amorphous InGaZnO4 with a surface OH concentration of 6.9 × 10¹⁴ cm⁻², etch step *Ga + *OH + HF(g) → *Ga-F + H2O(g) (HF turning OH into H2O, with its F going to Ga), 1.16 nm² surface cell / RPBE//r2SCAN+rVV10 (remark: not checked against measurements; one patch of a glass that a learned potential made; the barrier may be largely the molecule's release from another site; the surface is metastable, as it has a lower form) / forward activation barrier starting from the adsorbed reactant: 0.61 eV / transition-state energy vs. reactants at infinite separation: 0.17 eV / energy barrier of the back reaction from the adsorbed products: 0.81 eV / effective barrier including desorption, defined as the largest rise from any state to a later state: 0.61 eV
Ta [Im-3m, No. 229], step along [1-10] on the (110) surface, unreconstructed monatomic step, vicinal (3 3 -2) surface, terrace width 4.9 Å, Ta atom with coordination number 11 (cutoff 3.41 Å) / DFT-PBEsol / outward relaxation perpendicular to the vicinal surface relative to the bulk-terminated position: -0.05 Å / average bond length change relative to bulk: -1.4 % / centre of the occupied d band (ε_d − E_F): -1.67 eV
In-doped wurtzite Zn0.67Mg0.33O with In on 8.33% of cation sites and charge-compensating vacancies on 4.17% of cation sites, fully relaxed Zn26Mg16In4O48 supercell, one special quasi-random structure / r2SCAN+rVV10 (remark: not checked against measurements) / stiffened longitudinal acoustic velocity along c: 5.75 km s⁻¹
gaseous TiCp2(OtBu)2 / PBE0-D3(BJ) / dipole moment: 1.00 D / highest occupied molecular orbital (HOMO) energy: -5.77 eV / theoretical HOMO/LUMO gap, ΔE_H-L: 4.75 eV / zero-point vibrational energy: 1105.3 kJ mol⁻¹ / S°_298: 659 J/(mol K) / wavenumber of the strongest IR-active mode in the harmonic approximation: 1236 cm-1
polar o-Hf0.5Zr0.5O2 with 6.25% of the cations replaced by Er and 1.56% of the O sites left vacant as compensation, (001) layer strained biaxially by -2%, random alloy modelled by a single Hf15Zr15Er2O63 SQS, no domain walls, long axis as 1 and polarization direction as 3, fluorite taken as the nonpolar reference / DFT-PBEsol (remark: not checked against measurements) / e33: -0.77 C/m² / e31: -0.51 C/m² / e32: -1.57 C/m² / e15: 0.02 C/m² / e24: 0.84 C/m²
the reaction Mo((CH3)3CN)2(N(CH3)2)2(g) + 2 SiH3N(CH3)2(g) → MoSi2(s) + 2 CH3C(CH2)CH3(g) + 4 CH3NCH2(g) + 6 H2(g) + N2(g) / RPBE//rev-vdW-DF2 (remark: this method missed its lab check, putting depositions too far uphill) / ΔE_rxn (electronic): 3.59 eV / Gibbs free energy of reaction at 200 °C and 1 bar partial pressure of each gas: -4.09 eV / Gibbs free energy of reaction at 300 °C and 1 bar partial pressure of each gas: -5.44 eV / Gibbs free energy of reaction at 400 °C and 1 bar partial pressure of each gas: -6.80 eV
a-Al2O3 terminated by OH at an areal density of 7.2 nm⁻², band of the O-H stretch of OH bonded to two Al (the 2nd highest in wavenumber of 3 such; one mode per cell), cell area 1.1 nm² / DFT-PBEsol (remark: such values missed their lab check in r2SCAN+rVV10; one small patch, and a learned potential made the glass) / harmonic vibrational frequency: 3575 cm-1
Ga-Zn-O in the amorphous phase (Ga:Zn at. ratio 1:2), O atom (bonded to 4 Zn; 3.57 Å from the defect) at interstitial H (charge -1; as a hydroxyl; nearest metals Zn at 2.4 Å, Ga at 2.5 Å, Zn at 2.5 Å, Zn at 2.5 Å and Ga at 3.0 Å) / HSE06 on r2SCAN geometries (remark: such values missed their lab check; a learned potential made the glass; metals trap two of the electrons, and in HSE06 such forms are almost never as stable as charge +1) / ¹⁷O C_Q: 5.02 MHz
a-InGaZnO (In:Ga:Zn = 4:2:3), O atom (neighbours Ga at 1.88 Å (which has 4 O), In at 2.19 Å (5 O), In at 2.33 Å (6 O), In at 2.41 Å (6 O); 2.99 Å from the defect) at an O vacancy (charge +1; the missing O was bonded to 1 In and 2 Ga; nearest metals Ga at 1.8 Å, In at 1.9 Å, Ga at 2.9 Å, In at 3.0 Å and Zn at 3.3 Å) / HSE06 on r2SCAN geometries (remark: a learned potential made the glass; this form is never the stable one in HSE06) / s-like net spin within the atom's PAW radius: 0.004 electrons / p spin population ρ_p inside the atom's PAW sphere: 0.059 electrons
one absorbed water molecule (undissociated or split into a hydroxyl pair) in an amorphous oxide with cation ratio In:Ga:Zn = 3:1:1, at a site beside a void where it rests at charge 0 as two hydroxyls, with O bonded to Zn at 2.05 Å, In at 2.10 Å, In at 2.53 Å, and O bonded to In at 2.19 Å, In at 2.22 Å, In at 2.33 Å, Fermi level at the conduction band minimum, against water vapour / DFT-HSE06 (remark: a learned potential made the glass; not checked against measurements, and a related check on crystals missed; without dispersion; one site in one model) / charged-state formation energy (q = 0): -0.70 eV
bare Rh(111) surface, B atom (in B2H5; bonded to 3 H and B, and to 2 Rh of the surface; one of 2 alike) of reacted B2H6 (split into B2H5 (on Rh) and H (on Rh)), coverage 1.01 × 10¹⁴ cm⁻² / PBEsol ΔSCF on r2SCAN+rVV10 geometries (remark: its lab check passed, but had no case like this; other products may be lower) / B 1s binding energy (referenced to the Fermi level, calibrated to one measured line): 189.19 eV
the aqueous cleavage of the Si-O bond of Si(CH3)2(OH)-OSi(OH)3 (a cluster model of a low-k organosilicate) by HF, 3 further explicit waters, etchant at 1 mol/L, associative path / r2SCAN-D4/SMD//B3LYP-D4 (remark: this method missed its lab check) / G_rel of the reactant complex (RC) at 25 °C, with the infinitely separated reactants set to zero: 4.5 kJ mol⁻¹ / free energy of the Si–F bond-forming transition state TS1 relative to the isolated reactants at 25 °C: 76.9 kJ mol⁻¹ / ΔG(INT) vs. separated reactants (adduct, 25 °C): 63.8 kJ mol⁻¹ / ΔG‡ of the second TS (Si–O scission with H transfer, 25 °C) measured from the separated reactants: 70.0 kJ mol⁻¹ / G_rel of the product complex (25 °C, reference: infinitely separated reactants): 3.6 kJ mol⁻¹